Computed values

bcc Au was studied in DFT-LDA, where its average Fermi velocity equals 14.40 10⁵ m/s.